Simulation summary

bare (0001)-oriented ruthenium surface, surface Ru atom (bonded to H and 9 Ru, and to P of the adsorbate; 0.1 Å above the adsorbate-free surface's top heavy atom; one of 3 alike) beside reacted PH3 (split into P (on Ru) and 3 × H (on Ru)), areal coverage of 0.99 per square nanometer
functional: PBEsol ΔSCF on r2SCAN+rVV10 geometries
remark: its lab check passed, but had no case like this; other products may be lower
core-level Ru 3d5/2 binding energy (from the Fermi level, calibrated to one measured line): 279.74 eV
core-level Ru 3d5/2 binding-energy shift (relative to the substrate's own line): -0.25 eV

bare RuAl(110), Ru atom (in C14H17Ru; bonded to 8 C, and to 2 Al and Ru of the surface) of reacted Ru(EtCp)2 (split into C14H17Ru (on Al and Ru) and H (on Ru)), coverage 1.00 per nm²
functional: r2SCAN ΔSCF on r2SCAN+rVV10 geometries
remark: its lab check passed, but had no case like this; its calibration, in a metal, may not carry over; other products may be lower; less sure for a transition metal in a compound
core-level Ru 3d5/2 binding energy (from the Fermi level, calibrated to one measured line): 280.02 eV